Computed values

ordered MoAs₀.₂₅P₁.₇₅ (space group P1, #1) | DFT (LDA) (remark: doubtful: it includes the strain energy of another functional's geometry) | formation energy per atom -0.6 eV/atom